Simulation summary

formula  case  functional  shortest Si–C distance [Å]  shortest Si–O distance [Å]
gaseous SiMe3(hfac)⁺  doublet, in loosely held pieces, cation of: (hexafluoroacetylacetonato)trimethylsilane  ωB97X-D3(BJ)  1.827  1.725